DFT results

According to r2SCAN, Sn substituting for As (site 4 of 4) in InAl3As4 (space group R3m) (25% Sn) (remark: doubtful) has a net spin moment of the cell of 0.306 μB and a largest spin moment on one atom of 0.161 μB. According to PBE, a neutral Cl vacancy defect (VCl) (1-fold site) in monoclinic ordered CsGeCl1.5Br1.5 (space group Cm, No. 8) (30-atom host supercell) has a net spin moment of the cell of 1 μB and a largest spin moment on one atom of 0.160 μB. At the LDA+U level, Cl substituting for O (ClO) (4-fold site) in tetragonal Ti2PbSrO6 (space group P4mm, No. 99) (8.33% Cl-doped) shows a net spin moment of the cell of 1 μB and a largest spin moment on one atom of 0.752 μB. At the LDA level, Sr substituting for K (SrK) in tetragonal ordered Rb0.5K0.5Cl (space group P4/mmm, No. 123) (sublattice concentration 1/8) (remark: doubtful: the moment doesn't fit the electron count, so bands are partly filled on this k-mesh) shows a net spin moment of the cell of 0.737 μB and a largest spin moment on one atom of 0.010 μB. At the LDA level, a neutral In vacancy defect (VIn) in hexagonal AlInO3 (space group P63/mmc, No. 194) (30-atom host supercell) shows a net spin moment of the cell of 3 μB and a largest spin moment on one atom of 0.318 μB. According to revPBE, N substituting for O (NO) (6-fold site) in tetragonal ordered SrHf0.5Ti0.5O3 (space group I4/m, No. 87) (8.33% N-doped) has a net spin moment of the cell of 1 μB and a largest spin moment on one atom of 0.601 μB. According to PBE, Mo substituting for Sb (MoSb) in rhombohedral Na3SbSeS3 (space group R3m, No. 160) (sublattice concentration 1/4) has a net spin moment of the cell of 1 μB and a largest spin moment on one atom of 0.519 μB. According to r2SCAN+rVV10, S substituting for Cl (SCl) (site 4 of 4) in triclinic ordered Hf0.5Zr0.5Cl4 (space group P1, No. 1) (sublattice concentration 1/24) has a net spin moment of the cell of 1 μB and a largest spin moment on one atom of 0.508 μB.